silicon carbide (P6₃mc), Cr_Si at an a-type edge threading dislocation, 4H crystal, dislocation running along [0001], b = 1/3⟨11-20⟩, plane of glide (11̄00), energetically preferred core of those found, line coverage of one defect per 10.1 Å
functional: r²SCAN
distance from Cr to its nearest atom (at the core, charge -1): 2.08 Å
Löwdin charge of Cr (at the core, charge -1): 1.14 e
Hirshfeld moment of Cr (at the core, charge -1): 2.93 μB
distance of its best site from the core's centre (charge -1): 1.4 Å
excess Voronoi volume of its best site in the clean core (charge -1): 27.3 %